DFT results

When W₂CrMn [No. 225] is calculated with r2SCAN meta-GGA, the mean density of states in a window of roughly ±0.2 eV centred on EF is 0.702 states/eV per atom, the ⟨vF⟩ is 3.573 10⁵ m/s, the modulus of rigidity (Hill average) is 132.7 GPa, the Young's modulus (Voigt–Reuss–Hill average) is 347.6 GPa, the c11 is 494.9 GPa and the c12 is 209.7 GPa.

When Ge₂S₃H₂ [No. 148] (+1.5% (0001) biaxial strain, out-of-plane dimension fixed) is calculated with r2SCAN+D3(BJ), the electron band mass is 0.80 m_e.